Computed values

When NbWB₂ (space group Pmc2₁, No. 26) is calculated with DFT (PBEsol), the B0 is 318 GPa.
We ran PET-MAD-S 1.6 (machine-learned potential) on K₆Cu₂IBr₃ (space group C2, No. 5) and found that its volume is 38.2 Å^3/atom.
When ordered Ga₀.₂₅Al₀.₇₅As (space group R3m, No. 160) is calculated with hybrid DFT (HSE06), the computed smallest valence-to-conduction band gap at the same k-point is 2.119 eV. As measured, Ga0.25Al0.75As (alloy, F-43m) has a smallest direct gap of 2.42 eV (300 K, Schottky barrier photoresponse).
When MgCd2S3 (space group I-4m2) (+1.5% uniaxial strain along [001]) is calculated with hybrid DFT (HSE06), the computed band-gap energy is 2.74 eV.
When Au₂NiSn (space group P4/mmm, No. 123) is calculated with MACE-MPA-0 (machine-learned potential), the volume is 17.4 Å^3/atom.
We ran DFT (LDA) on NaAgF₆ (space group R3̄, No. 148) and found that its C33 is 50.71 GPa, its C44 is 16.24 GPa, its Hill-averaged Poisson ratio is 0.364, its aggregate compressional wave velocity VP is 3.583 km/s, its polycrystalline transverse sound velocity is 1.657 km/s and its Debye characteristic temperature from elastic data is 240.7 K.
We ran rVV10 on Ge₃S₄Se₂ (space group C2/m, No. 12) and found that its volume is 21.6 Å^3/atom.
When Ba2MgInZn2Ga4 (space group C222) (-1.5% biaxial strain in the (001) plane) is calculated with DFT (r2SCAN), the volume is 23.2 Å^3/atom.
We ran r2SCAN+rVV10 on Mo₂SSeTe₂ (space group R3m, No. 160) (+1.2% biaxial strain in the (0001) plane) and found that its volume is 22.5 Å^3/atom.
When PbCdSSe (space group P3m1) (on the lattice of PbHgSSe) is calculated with TM, the computed band-gap energy is 1.36 eV.
We ran HISS on ZrTi2Ag (space group P4/mmm) and found that its computed band-gap energy is 0.00 eV.
When Ca₂Cu₃Sn (space group R3̄m, No. 166) (on the lattice of Ca2Pt3Sn) is calculated with DFT (PBEsol), the ρ0λ along c is 11.81 10⁻¹⁶ Ω m².